## Nb₂C (#164), crystal structure from r2SCAN
PBEsol + Boltzmann transport with a constant mean free path results
remark: the same calculation in r2SCAN missed its lab check; the lattice has imaginary phonons at 295 K in one or more functionals
ordinary low-field Hall coefficient RH for B ∥ a at 295 K (negative for electrons): -6.64 ×10⁻¹⁰ m³/C
low-field ordinary Hall coeff. (295 K, B ∥ c, n-type negative): -3.49 ×10⁻¹⁰ m³/C
ordinary Hall coefficient R0 in the weak-field limit at 295 K, averaged over directions (negative for electron-like carriers): -5.59 ×10⁻¹⁰ m³/C

## 38.2° [111] asymmetric tilt grain boundary (0 1 1̄)/(5̄ 8 3̄) in fcc Cu
DFT (r2SCAN) results
excess volume per area, ΔV/A: 0.27 Å
nearest-neighbor Cu-Cu distance (shortest): 2.31 Å

## single N-for-O substitution in an amorphous oxide with cation composition In:Ga:Zn = 5:1:3, original O-site coordination: Ga, Zn and In at 1.79, 1.88 and 2.10 Å, respectively
DD-PBE0 results
remark: a learned potential made the glass; not checked against measurements, and a related check on crystals missed; a single hole may be bound too weakly; one site in one model
defect correlation energy U_eff: 0.13 eV

## gaseous CoCl(OH), name: chloro(hydroxo)cobalt
ωB97X-D3(BJ) results
Hirshfeld atomic charge of Co: 0.48 e
Hirshfeld atomic charge of Cl: -0.26 e
Hirshfeld charge of the hydroxo ligand: -0.22 e
Hirshfeld spin density on Co: 2.67
Hirshfeld spin density on Cl: 0.12
Hirshfeld spin population of the OH ligand: 0.21

## B* on Mo(110), lowest-energy site at a coverage of 1.8 B/nm²
RPBE on rescaled rev-vdW-DF2 geometries results
remark: the same calculation in rev-vdW-DF2 missed its lab check on pure metals
energy of adsorption per boron atom from BH₃ gas with 3/2 H₂ gas given off (negative for an exothermic process): -0.73 eV

## one tungsten atom on an unsupported 1T-PtSe₂ monolayer with two selenium vacancies, one on each side, at the closest possible distance, as adsorbed
r2SCAN+rVV10 results
remark: this method missed its lab check
perpendicular distance from the mid-plane of the sheet: 0.12 Å

## HfO₂ (amorphous, 6.7 surface OH per nm²), F atom (bonded to 2 Hf of the surface) of reacted F2 (split into 2 × F (on Hf)), adsorbed at an areal density of 0.84/nm²
PBEsol ΔSCF on r2SCAN+rVV10 geometries results
remark: its lab check passed, but had no case like this; one small patch, and a learned potential made the glass; other products may be lower
binding energy Eb of the fluorine 1s level with respect to the vacuum level of the surface without adsorbates (calibrated to one measured line): 689.37 eV

## CCN* on Al/Ir-terminated IrAl(110)
rev-vdW-DF2 results
remark: this method missed its lab check
formation energy relative to CH₄(g), NH₃(g) and H₂(g): 4.57 eV

## gas-phase reaction AlMe2(NHMe) → AlMe2 + NHMe
CCSD(T)//PBE0-D3(BJ) results
remark: not checked against measurements
bond dissociation enthalpy (BDE) at 298 K: 427.9 kJ/mol

## SiC (#186), knocked-on silicon atom, 4H structure, 0 K, supercell of 192 atoms, struck atom 4-fold coordinated by C on one of the symmetry-distinct sites, initial kinetic energy 24.8 eV, directed ≈3° from [101̄0] and 17° from the line to a bonded atom, aimed 0.5 Å wide of the C atom 1.8 Å down the path, one simulation
r2SCAN molecular dynamics results
primary knock-on atom (PKA) kinetic energy Ek at a simulation time of 36.67 fs: 0.12 eV
primary knock-on atom (PKA) kinetic energy Ek at a simulation time of 56.3 fs: 0.45 eV
primary knock-on atom (PKA) kinetic energy Ek at a simulation time of 81.55 fs: 2.74 eV
primary knock-on atom (PKA) kinetic energy Ek at a simulation time of 124.29 fs: 0.64 eV
primary knock-on atom (PKA) kinetic energy Ek at a simulation time of 183.89 fs: 0.34 eV
primary knock-on atom (PKA) kinetic energy Ek at a simulation time of 275.17 fs: 0.05 eV

## Si-O hydrolysis step in acidic wet etching of SiO₂ (modeled by the Si(OSiH₃)₂F-OSiH₃ cluster) with aqueous H₃O⁺, associative pathway, 3 additional explicit waters, etchant concentration 1 mol/L
ωB97M-V/SMD//B3LYP-D4 results
remark: this method missed its lab check; probably too high, as the hydronium must stay beside the bond
free energy of the pre-reaction complex with respect to the isolated reactants at 25 °C: 39.0 kJ/mol
ΔG_TS1 relative to the sum of the isolated reactants (Si–O bond making, T = 25 °C): 75.4 kJ/mol
Gibbs free energy change for forming the intermediate adduct from the separated reactants at 25 °C: 73.7 kJ/mol
ΔG(TS2, Si–O cleavage + 2 H transfers) vs. separated reactants at 25 °C: 102.7 kJ/mol
Gibbs free energy of the product complex relative to the separated reactants at 25 °C: 56.2 kJ/mol

## the aqueous cleavage of the Si-O bond of SiH(OH)2-OSiH3 (a cluster model of hydrogen silsesquioxane) by water, 3 further explicit waters, in pure water, associative path
LC-ωPBE-D3(BJ)/SMD//B3LYP-D4 results
remark: this method missed its lab check; in ωB97M-V/SMD it lies below a neighboring minimum, so is no barrier from that side
G_rel of the 1st TS (Si–O formation with 2-fold H transfer, 25 °C, separated reactants as reference): 79.3 kJ/mol
G_rel of transition state 2 (H transfer and Si–O bond rupture, 25 °C, zero at the isolated reactants): 73.5 kJ/mol